{"formula": "zirconium(IV) carbide (ZrC)", "sg": "#225", "case": "stretched along [100], otherwise unconstrained", "xc": "r²SCAN", "length of the most stretched Zr–C bond at 0% tensile strain [angstrom]": 2.356, "length of the most stretched Zr–C bond at 1% tensile strain [angstrom]": 2.380, "length of the most stretched Zr–C bond at 2.5% tensile strain [angstrom]": 2.415, "length of the most stretched Zr–C bond at 5% tensile strain [angstrom]": 2.474, "length of the most stretched Zr–C bond at 7.5% tensile strain [angstrom]": 2.533}